Task: estimate the r²SCAN result for the Ba3Ti3O8(112) surface (C2/m, monoclinic).
Answer: γ_surf 0.87 J/m²

Task: estimate the r2SCAN+rVV10 result for the (001) surface of TlSeS (C2).
Answer: γ_surf 0.28 J/m²

Q: What does r2SCAN+rVV10 give for the AgZnGaS3(100) surface (P2_1, monoclinic)?
A: The γ_surf is 0.52 J/m².

Task: estimate the r2SCAN+rVV10 result for the ordered InSb0.5As0.5(100) surface (P-4m2, tetragonal).
Answer: γ_surf 0.59 J/m²

Q: What does r2SCAN+rVV10 give for the Mg3Ga2Se6(10-10) surface (R3, rhombohedral)?
A: The γ_surf is 0.56 J/m².

Q: What does r²SCAN give for the Zr5Au3(111) surface (P4/mmm, tetragonal) (remark: perhaps lowered by a distortion)?
A: The γ_surf is 1.66 J/m².

Task: estimate the r²SCAN result for the Mn2Fe3Al4(10-12) surface (P-3m1, trigonal).
Answer: γ_surf 1.85 J/m²

Task: estimate the r²SCAN result for the Ba2Mg3Si4(20-1) surface (C2/m, monoclinic).
Answer: γ_surf 0.63 J/m²

Task: estimate the r2SCAN+rVV10 result for the (101) surface of MgHgSn2As4 (I-4).
Answer: γ_surf 0.73 J/m²

Q: What does r²SCAN give for the Pt2Ge(101) surface (I4/mmm, tetragonal)?
A: The γ_surf is 1.15 J/m².

Q: What does r2SCAN+rVV10 give for the Bi2In2S5(0001) surface (P-3m1, trigonal)?
A: The γ_surf is 0.14 J/m².

Q: What does r2SCAN+rVV10 give for the AgZn2InTe4(100) surface (I-4, tetragonal)?
A: The γ_surf is 0.66 J/m².

Q: What does r²SCAN give for the WSb14O24(100) surface (P1, triclinic)?
A: The γ_surf is 0.15 J/m².

Task: estimate the r²SCAN result for the (21-31) surface of Ce6PaO12 (R-3).
Answer: γ_surf 0.90 J/m²

Q: What does r²SCAN give for the La6ZnSi2(0001) surface (P-62m, hexagonal)?
A: The γ_surf is 0.85 J/m².

Q: What does r²SCAN give for the Ta6Zn7(10-14) surface (R-3m, rhombohedral)?
A: The γ_surf is 2.45 J/m².